{"formula": "zb-ZnS(110) with one H2S per outermost Zn, 1/3 dissociated into SH + H", "case": "surface S atom (bonded to 2 H; donating 2 H bonds to S; 1.9 Å above the adsorbate-free surface's top heavy atom) beside reacted EtSH (bonded to the surface, from which H2S came loose), θ = 0.82 nm⁻²", "xc": "r2SCAN+rVV10", "remark": "the surface is metastable, as it has a lower form; other products may be lower", "d(S–H) [Å]": 1.35, "min. donated HB length (H···S) [Å]": 2.56}